[HSE06+D3(BJ)] AsB₂Sb (space group R3m), point defect Va_Sb⁰, 28-atom simulation cell: calculated maximum gap around the Fermi energy = 0.705 eV, calculated energy gap between occupied and unoccupied states = 0.500 eV, net spin magnetization integrated over the cell = 1 Bohr magnetons, largest atomic spin magnetic moment = 0.347 Bohr magnetons
[GLLB-SC] ordered Hf₀.₅Zr₀.₅S₀.₅Se₁.₅ (space group Pm): calculated bandgap = 0.9 eV